Calculated properties

According to CCSD(T)//PBE0-D3(BJ), the gas-phase reaction VCl3(OiPr) → VCl3 + OiPr (remark: not checked against measurements; the program warned about an electronic state) has a BDE at 298 K of 365.2 kJ mol⁻¹. At the PBE0-D3(BJ) level, the gas-phase reaction Si(SiH3)(NMe2)3 → Si(NMe2)3 + SiH3 shows a BDE at 298 K of 313.5 kJ mol⁻¹ and a ΔS_rxn at 298 K and 1 bar of 170 J/(mol K). At the ωB97M(2)//PBE0-D3(BJ) level, the gas-phase reaction Si(allyl)Cl3 → SiCl3 + allyl (remark: not checked against measurements) shows a BDE at 298 K of 331.8 kJ mol⁻¹. At the CCSD(T)//PBE0-D3(BJ) level, the gas-phase reaction SnCl3(OH) → SnCl2(OH) + Cl shows a BDE at 298 K of 350.8 kJ mol⁻¹.